Calculated properties

## reaction Ir(Cp)* → Ir* + (Cp)* on Ir(100)
RPBE//rev-vdW-DF2 results
remark: DFT didn't follow the whole path
activation barrier from the adsorbed reactant: 2.08 eV

## CH3CH(CH3)OH* dissociation to CH3C(CH3)OH* + H* on F/Mo(110) with 10.7 F atoms/nm², A = 1.12 nm²
RPBE//rev-vdW-DF2 results
remark: the layer has a lower arrangement that the search missed; the barrier may be too high, as the path starts above the reactants' lowest state; the barrier may be too low, as DFT didn't follow the whole path
activation barrier from the adsorbed reactant: 1.71 eV

## dissociation of adsorbed HI into adsorbed H and I on Ru(0001) with 2.9 preadsorbed CH2CHCH2 per nm², A = 1.02 nm²
RPBE//rev-vdW-DF2 results
remark: the reactant is unbound in this method, so this means little
activation barrier from the adsorbed reactant: 0.00 eV

## decomposition of surface-bound C2H2 to 2 surface-bound CH fragments on the Rh(100) facet
RPBE//rev-vdW-DF2 results
activation barrier from the adsorbed reactant: 1.25 eV
energy of the transition state relative to the gas-phase reactant: -1.31 eV

## dissociation of adsorbed OH into adsorbed H and O on Si-terminated Mo3Si(110) precovered with 17.7 Si per nm², A = 1.35 nm²
rev-vdW-DF2 results
remark: this method missed its lab check on clean surfaces' barriers; the search may have missed a lower arrangement of the layer; the barrier may be too low, as DFT didn't follow the whole path
activation barrier from the adsorbed reactant: 0.88 eV
energy of the transition state less that on the clean surface, both relative to the gas: -0.45 eV

## reaction SiHCl3* → SiHCl2* + Cl* on Si-terminated tetragonal MoSi2(112) precovered with 3.6 (Cp) per nm², A = 1.65 nm²
optB88-vdW//rev-vdW-DF2 results
remark: the same calculation in rev-vdW-DF2 missed its lab check on clean surfaces' barriers; the barrier may be too high, as the path starts above the reactants' lowest state; the layer rearranges into a higher form than its reference, and a lower one may exist; the search may have missed a lower arrangement of the layer; DFT didn't follow the whole path
activation barrier from the adsorbed reactant: 1.77 eV
energy of the transition state relative to the gas-phase reactant: 1.28 eV

## reaction Al(N(CH3)3)* → Al* + N(CH3)3* on Al-terminated D023-ZrAl3(110)
optB88-vdW//rev-vdW-DF2 results
remark: the same calculation in rev-vdW-DF2 missed its lab check
activation barrier from the adsorbed reactant: 0.36 eV

## reaction Ni(tmeda)Cl* → NiCl* + tmeda* on Ni/Si-terminated NiSi(010) (axes b < a < c), tmeda: tetramethylethylenediamine
optB88-vdW//rev-vdW-DF2 results
remark: the same calculation in rev-vdW-DF2 missed its lab check; the saddle has no imaginary mode on a rigid slab; the surface itself rearranges
activation barrier from the adsorbed reactant: 0.54 eV

## SiFCH3* → CH3* + SiF* on Pt(111)
RPBE//rev-vdW-DF2 results
activation barrier from the adsorbed reactant: 0.73 eV

## the reaction Al(N(CH3)2)3I* → Al(N(CH3)2)2I* + N(CH3)2* on Al/Cu-terminated θ-CuAl2(101)
rev-vdW-DF2 results
remark: this method missed its lab check
activation barrier from the adsorbed reactant: 0.13 eV

## the reaction SiCl4* → SiCl3* + Cl* on Si-terminated PtSi(011) (axes b < a < c) precovered with 17.7 Pt per nm², 1.58 nm² cell
optB88-vdW//rev-vdW-DF2 results
remark: the same calculation in rev-vdW-DF2 missed its lab check on clean surfaces' barriers; the saddle is mainly another motion than the bond's breaking
activation barrier from the adsorbed reactant: 0.26 eV
energy of the transition state relative to the gas-phase reactant: -0.48 eV

## reaction NiCp(NO)* → Ni(Cp)* + NO* on Al/Ni-terminated NiAl(110) precovered with 10.7 H per nm², A = 0.94 nm²
RPBE//rev-vdW-DF2 results
remark: the layer rearranges into a higher form than its reference, and a lower one may exist; the barrier may be too high, as the path starts above the reactants' lowest state
activation barrier from the adsorbed reactant: 1.03 eV

## reaction TiCpCl3* → Ti(cyclo[CCHCHCHCH])Cl3* + H* on Al-terminated γ-TiAl(110) precovered with 7.3 Cl per nm², A = 1.37 nm²
RPBE//rev-vdW-DF2 results
remark: the surface itself rearranges; may include the slab's own magnetism; the layer rearranges into a lower form than its reference; counts from the reactant's rearranged layer; the top may be too high, as its layer is in a higher form than the reactant's; the search may have missed a lower arrangement of the layer; may include a further rebuilding of the surface; the layer is metastable; the reactant is unbound in this method, so this means little
activation barrier from the adsorbed reactant: 2.27 eV

## adsorbed SiBr3CH3 splitting into adsorbed SiBr3 and CH3 on the C54-TiSi2(131) slab (Si/Ti-terminated, axes a < b < c)
RPBE//rev-vdW-DF2 results
remark: only an estimate, as no saddle converged; further bonds break past the saddle
activation barrier from the adsorbed reactant: 1.09 eV
energy of the transition state relative to the gas-phase reactant: 1.01 eV

## dissociation step Mo(NH2)I4(ad) → MoI4(ad) + NH2(ad) on β-Mo2N(001) with mixed Mo/N termination
RPBE//rev-vdW-DF2 results
remark: close to its periodic image, so may depend on the cell's size; only an estimate, as no saddle converged; a reactant or product has no intact minimum; further bonds break past the saddle
activation barrier from the adsorbed reactant: 0.77 eV

## SiClCH2CHCH2(ads) → CH2CHCH2(ads) + SiCl(ads) on mixed-terminated (Co/Si) CoSi2(110)
optB88-vdW//rev-vdW-DF2 results
remark: the same calculation in rev-vdW-DF2 missed its lab check; the surface itself rearranges
activation barrier from the adsorbed reactant: 1.19 eV

## dissociation of adsorbed Si3H8 into adsorbed SiH3SiH2 and SiH3 on the Si-terminated NbSi2(10-12) surface precovered with 13.7 silicon atoms per nm², A = 1.53 nm²
rev-vdW-DF2 results
remark: this method missed its lab check on clean surfaces' barriers; the layer has a lower arrangement that the search missed
activation barrier from the adsorbed reactant: 0.86 eV
reverse activation barrier from the separately adsorbed products: 1.90 eV
energy of the transition state relative to the gas-phase reactant: 0.26 eV

## loss of one H atom from adsorbed Hf(NH3)Cl to the Hf/N-terminated HfN(100) surface, leaving Hf(NH2)Cl* and H*
optB88-vdW//rev-vdW-DF2 results
remark: the same calculation in rev-vdW-DF2 missed its lab check; the barrier may be too low, as DFT didn't follow the whole path
activation barrier from the adsorbed reactant: 0.30 eV

## the reaction CH2CHC* → CHCHC* + H* on Al/Cu-terminated η2-CuAl(001) (axes b < c < a)
r2SCAN+rVV10//rev-vdW-DF2 results
remark: the same calculation in rev-vdW-DF2 missed its lab check
activation barrier from the adsorbed reactant: 1.39 eV